Calculated properties

## Sc2SO5 (space group P1), at 5 GPa
DFT-HSE06 results
mean atomic volume: 11.6 Å3/atom

## HfZr3O8 (space group I-42m)
PET-OMat-S (machine-learned potential) results
mean atomic volume: 11.5 Å3/atom

## FePdF6 (space group R-3)
DFT-PBEsol results
mean atomic volume: 12.9 Å3/atom

## CaInSeS (space group R3m)
DFT-PBEsol results
mean atomic volume: 23.9 Å3/atom